{"compound": "SiI(ads) → I(ads) + Si(ads) on δ-Ni2Si(100) (Ni-terminated, cell axes b < a < c)", "method": "harmonic transition-state theory on RPBE//rev-vdW-DF2", "remark": "the surface itself rearranges", "log10 of the backward rate constant in site⁻¹ s⁻¹ at 300 °C and unit coverages": 5.1}
{"compound": "SiHN(CH3)2(ads) → SiN(CH3)2(ads) + H(ads) on the W(110) surface", "method": "harmonic transition-state theory on r2SCAN+rVV10//rev-vdW-DF2", "remark": "the same calculation in rev-vdW-DF2 missed its lab check on barriers", "log10 of the backward rate constant in site⁻¹ s⁻¹ at 300 °C and unit coverages": 6.4}
{"compound": "AlH(CH3)2Cl* + TiCl3* → Al(CH3)2Cl* + TiHCl3* step on the (110) surface of Al3Ti with Al termination", "method": "harmonic transition-state theory on r2SCAN+rVV10//rev-vdW-DF2", "remark": "the same calculation in rev-vdW-DF2 missed its lab check on barriers; an adsorbate has partly split; further bonds break past the saddle", "log10 of the backward rate constant in site⁻¹ s⁻¹ at 300 °C and unit coverages": 6.5}
{"compound": "the reaction N2H4* + Br* → NH2NH* + HBr* on Mo(110) precovered with 5.3 Br per nm²", "system": "1.12 nm² cell", "method": "harmonic transition-state theory on rev-vdW-DF2", "remark": "this method missed its lab check on clean surfaces' barriers; the layer rearranges into a higher form than its reference, and a lower one may exist", "log10 of the backward rate constant in site⁻¹ s⁻¹ at 300 °C and unit coverages": 6.6}